Simulation summary

one Sc atom on free-standing monolayer 1H-MoTe2 with one Mo vacancy / HSE06+rVV10 on r2SCAN+rVV10 geometries (remark: not checked against measurements; a trap on the path costs more to leave; leaving the opening costs more) / permeation barrier across the sheet, referenced to the landing site: 0.01 eV
one Ca atom on free-standing monolayer 1H-TaS2 with O in place of one S of the upper face / rev-vdW-DF2 (remark: not checked against measurements) / E$_{b}$(top→bottom) through the sheet, referenced to the landing site: 5.37 eV / bottom-to-top penetration barrier (E$_{b}$) from the as-landed adsorbed state: 4.90 eV
Zr single atom on a free-standing 1H-TaS$_{2}$ monolayer with a single O-for-S substitution in the top S layer / rev-vdW-DF2 (remark: not checked against measurements) / E$_{b}$(top→bottom) through the sheet, referenced to the landing site: 3.60 eV / bottom-to-top penetration barrier (E$_{b}$) from the as-landed adsorbed state: 3.11 eV
single Ta atom on suspended pristine single-layer 1H-MoS$_{2}$, 4% biaxial tension applied / HSE06+rVV10 on r2SCAN+rVV10 geometries (remark: not checked against measurements; a trap on the path costs more to leave; the highest hop lies on one face, not in the crossing; assumes that the spin changes freely) / permeation barrier across the sheet, referenced to the landing site: 0.77 eV
one Nb atom on a free-standing 1H-MoSe$_{2}$ sheet missing one complete MoSe_6 trigonal prism / HSE06+rVV10 on r2SCAN+rVV10 geometries (remark: not checked against measurements; the empty opening is metastable; leaving the opening costs more) / permeation barrier across the sheet, referenced to the landing site: 0.75 eV
one Br atom on free-standing graphene with a divacancy rebuilt as three pentagons and three heptagons / HSE06-D3(BJ) on r2SCAN+rVV10 geometries (remark: r2SCAN+rVV10 missed the one such barrier measured; bonds of the sheet break open; the atom probably desorbs more easily than it passes; partly strain, at r2SCAN+rVV10's lattice constant) / activation energy for crossing the sheet from the site where it lands: 8.79 eV
Nb adatom on a free-standing 1H-WSe$_{2}$ monolayer with a nearest-neighbour Se divacancy in the top layer / r2SCAN+rVV10 (remark: not checked against measurements; the top is a crossing of two electronic states; from below, a trap on the path costs more to leave; leaving the opening costs more) / E$_{b}$(top→bottom) through the sheet, referenced to the landing site: 3.89 eV / bottom-to-top penetration barrier (E$_{b}$) from the as-landed adsorbed state: 0.04 eV
Pb adatom on free-standing h-BN monolayer containing a four-atom nanopore (one N and its three nearest neighbours) with one H attached to each of its 6 rim atoms / rev-vdW-DF2 on r2SCAN+rVV10 geometries (remark: not checked against measurements; assumes that the spin changes freely) / permeation barrier across the sheet, referenced to the landing site: 1.79 eV
one Ca atom on a free-standing 1H-WSe$_{2}$ sheet missing one complete WSe_6 trigonal prism / RPBE on r2SCAN+rVV10 geometries (remark: not checked against measurements; the empty opening is metastable; leaving the opening costs more) / permeation barrier across the sheet, referenced to the landing site: 0.06 eV
one Ga atom on free-standing monolayer 1T-HfSe2 with two Se vacancies, one in each face and as close as they can be / HSE06+rVV10 on r2SCAN+rVV10 geometries (remark: not checked against measurements; may not be converged; the empty opening is metastable; assumes that the spin changes freely; leaving the opening costs more) / permeation barrier across the sheet, referenced to the landing site: 0.09 eV
Ir adatom on free-standing graphene with a hexavacancy (one six-membered ring missing) whose 6 rim atoms are replaced by O / rev-vdW-DF2 on r2SCAN+rVV10 geometries (remark: not checked against measurements; a trap on the path costs more to leave; assumes that the spin changes freely) / permeation barrier across the sheet, referenced to the landing site: 1.82 eV
single Sc atom on freestanding 1T-HfSe$_{2}$ monolayer with one Se vacancy in the top Se layer / rev-vdW-DF2 on r2SCAN+rVV10 geometries (remark: not checked against measurements; may not be converged) / E$_{b}$(top→bottom) through the sheet, referenced to the landing site: 1.62 eV / bottom-to-top penetration barrier (E$_{b}$) from the as-landed adsorbed state: 1.62 eV
Nb adatom on a free-standing 1H-WS$_{2}$ monolayer with a nearest-neighbour S divacancy in the top layer / r2SCAN+rVV10 (remark: not checked against measurements; from below, a trap on the path costs more to leave) / E$_{b}$(top→bottom) through the sheet, referenced to the landing site: 4.25 eV / bottom-to-top penetration barrier (E$_{b}$) from the as-landed adsorbed state: 1.00 eV
one Se atom on free-standing monolayer 1H-WSe2 with two Se vacancies, one in each face and as close as they can be / HSE06-D3(BJ) on r2SCAN+rVV10 geometries (remark: r2SCAN+rVV10 missed the one such barrier measured; bonds of the sheet break open; only between two bound sites, not for getting free; assumes that the spin changes freely; leaving the opening costs more; changing places with one of the sheet's atoms may be far easier; partly strain, at r2SCAN+rVV10's lattice constant) / activation energy for crossing the sheet from the site where it lands: 2.54 eV
one B atom on free-standing monolayer 1H-WSe$_{2}$ with two Se vacancies, one in each face and as close as they can be / r2SCAN+rVV10 (remark: r2SCAN+rVV10 missed the one such barrier measured; bonds of the sheet break open; only between two bound sites, not for getting free; leaving the opening costs more) / activation energy for crossing the sheet from the site where it lands: 0.45 eV
lone Ca atom on a substrate-free pristine 1T-ZrS$_{2}$ single layer / r2SCAN+rVV10 (remark: not checked against measurements; may not be converged; assumes that the spin changes freely) / permeation barrier across the sheet, referenced to the landing site: 4.82 eV
Ga adatom on free-standing single-layer 1H-MoS$_{2}$ containing three empty S columns about one ring / RPBE on r2SCAN+rVV10 geometries (remark: not checked against measurements; leaving the opening costs more) / permeation barrier across the sheet, referenced to the landing site: 1.51 eV / penetration barrier through the sheet from the most stable site: 1.19 eV
Ta single atom + 2 V_Se2 (adjacent columns) in free-standing 1H-MoSe$_{2}$ monolayer / RPBE on r2SCAN+rVV10 geometries (remark: not checked against measurements; a trap on the path costs more to leave; leaving the opening costs more) / permeation barrier across the sheet, referenced to the landing site: 0.52 eV
one Sc atom on free-standing monolayer 1T-TiS2 with two S vacancies, one in each face and as close as they can be / r2SCAN+rVV10 (remark: not checked against measurements; the empty opening is metastable; assumes that the spin changes freely) / permeation barrier across the sheet, referenced to the landing site: 0.93 eV
one V atom on free-standing monolayer 1H-WSe2 with two neighbouring Se vacancies in the upper face / r2SCAN+rVV10 (remark: not checked against measurements) / E$_{b}$(top→bottom) through the sheet, referenced to the landing site: 2.81 eV / bottom-to-top penetration barrier (E$_{b}$) from the as-landed adsorbed state: 0.73 eV
one In atom on free-standing pristine monolayer h-BN, at 4% biaxial tension / HSE06+rVV10 on r2SCAN+rVV10 geometries (remark: not checked against measurements) / permeation barrier across the sheet, referenced to the landing site: 7.84 eV
one S atom on free-standing pristine monolayer 1H-MoS2 / HSE06-D3(BJ) on r2SCAN+rVV10 geometries (remark: r2SCAN+rVV10 missed the one such barrier measured; bonds of the sheet break open; the guest pulls one of the sheet's atoms from its place; the atom probably desorbs more easily than it passes; changing places with one of the sheet's atoms may be far easier; partly strain, at r2SCAN+rVV10's lattice constant) / activation energy for crossing the sheet from the site where it lands: 5.62 eV
one Zr adatom on free-standing monolayer 1H-MoS$_{2}$ carrying a columnar O double substitution of S / RPBE on r2SCAN+rVV10 geometries (remark: not checked against measurements; assumes that the spin changes freely) / permeation barrier across the sheet, referenced to the landing site: 2.86 eV
one Si atom on free-standing h-BN monolayer with a V$_{2}$ divacancy / rev-vdW-DF2 on r2SCAN+rVV10 geometries (remark: r2SCAN+rVV10 missed the one such barrier measured; a trap on the path costs more to leave; only between two bound sites, not for getting free; leaving the opening costs more; partly strain, at r2SCAN+rVV10's lattice constant) / activation energy for crossing the sheet from the site where it lands: 0.28 eV
lone Cs atom on a substrate-free pristine 1T-PtS$_{2}$ single layer / rev-vdW-DF2 on r2SCAN+rVV10 geometries (remark: not checked against measurements) / permeation barrier across the sheet, referenced to the landing site: 7.91 eV
Pd adatom on freestanding 1H-MoS$_{2}$ (monolayer, ε = 4% biaxial tension) with one S vacancy on each side, nearest to each other / rev-vdW-DF2 on r2SCAN+rVV10 geometries (remark: not checked against measurements; assumes that the spin changes freely; leaving the opening costs more) / permeation barrier across the sheet, referenced to the landing site: 1.33 eV
one In adatom on free-standing graphene with an isolated C vacancy at a biaxial tensile strain of 4% / HSE06+rVV10 on r2SCAN+rVV10 geometries (remark: not checked against measurements; assumes that the spin changes freely; leaving the opening costs more) / permeation barrier across the sheet, referenced to the landing site: 0.77 eV
single Cs atom on freestanding GaSe monolayer with one Se vacancy in the top Se layer / RPBE on r2SCAN+rVV10 geometries (remark: not checked against measurements; may not be converged) / E$_{b}$(top→bottom) through the sheet, referenced to the landing site: 4.65 eV / bottom-to-top penetration barrier (E$_{b}$) from the as-landed adsorbed state: 4.59 eV
one Cd atom on free-standing monolayer 1T-PtSe2 with one Pt vacancy / rev-vdW-DF2 on r2SCAN+rVV10 geometries (remark: not checked against measurements; may not be converged; a trap on the path costs more to leave; from below, a trap on the path costs more to leave; leaving the opening costs more) / E$_{b}$(top→bottom) through the sheet, referenced to the landing site: 0.23 eV / bottom-to-top penetration barrier (E$_{b}$) from the as-landed adsorbed state: 0.80 eV
one Zr atom on free-standing monolayer 1T-TiS2 with two S vacancies, one in each face and as close as they can be / rev-vdW-DF2 on r2SCAN+rVV10 geometries (remark: not checked against measurements; the empty opening is metastable; a trap on the path costs more to leave) / permeation barrier across the sheet, referenced to the landing site: 0.68 eV
atomic fluorine (one atom) on a freestanding monolayer h-BN nanosheet with a single N-site vacancy, the relaxed defect's two sides differ, and one is called the upper / HSE06-D3(BJ) on r2SCAN+rVV10 geometries (remark: r2SCAN+rVV10 missed the one such barrier measured; only between two bound sites, not for getting free; leaving the opening costs more; partly strain, at r2SCAN+rVV10's lattice constant) / translocation barrier from the upper-side landing site: 3.62 eV / activation energy for crossing the sheet upward from its landing site: 3.62 eV
single Re atom on freestanding 1T-PtS$_{2}$ monolayer with two S vacancies at nearest sites on opposite faces / r2SCAN+rVV10 (remark: not checked against measurements; may not be converged; the empty opening is metastable; a trap on the path costs more to leave) / permeation barrier across the sheet, referenced to the landing site: 0.79 eV